formula  case  functional  remark  result
hydroxylated wurtzite ZnO(0001), with 5.6 bridging OH per nm²  O atom (in OH; bonded to H, and to 3 Zn of the surface) of reacted HCOOH (split into OH (on Zn) and CHO (on O and Zn)), coverage 0.92 per nm²  PBEsol ΔSCF on r2SCAN+rVV10 geometries  not checked against measurements; the slab has an unscreened polarization field; other products may be lower  BE(O 1s) − BE(O 1s of O bonded to H and C in gaseous HCOOH) -6.16 eV
the reaction NiCl2* → NiCl* + Cl* on Ni/Si-terminated NiSi(111) precovered with 5.2 I per nm²  1.16 nm² cell  rev-vdW-DF2  the barrier may be too high, as the path starts above the reactants' lowest state; the saddle has no imaginary mode on a rigid slab; the layer rearranges into a higher form than its reference, and a lower one may exist; the saddle is mainly another motion than the bond's breaking  r(Ni···Cl) of the scissile bond in the transition structure 2.23 Å; net QTAIM charge on the adsorbate in the transition state -1.25 e; ΔZPE‡ (forward) -0.01 eV
single O atom on a pristine freestanding 1H-WSe2 monolayer  -  rev-vdW-DF2 on r2SCAN+rVV10 geometries  r2SCAN+rVV10 missed the one such barrier measured; a lower site may be missing; a trap on the path costs more to leave; the highest hop lies on one face, not in the crossing; partly strain, at r2SCAN+rVV10's lattice constant  permeation barrier across the sheet relative to the landing site 1.46 eV
TiO2(101) (anatase, clean surface)  surface Ti atom (bonded to 5 O, and to Cl of the adsorbate; 0.6 Å below the adsorbate-free surface's top heavy atom) beside reacted SiCl4 (split into Cl3Si (on O and Ti) and Cl (on Ti)), coverage 0.86 per nm²  PBEsol ΔSCF on r2SCAN+rVV10 geometries  its lab check passed, but had no case like this; other products may be lower; less sure for a transition metal in a compound  XPS chemical shift of Ti 2p3/2 from the substrate component 0.14 eV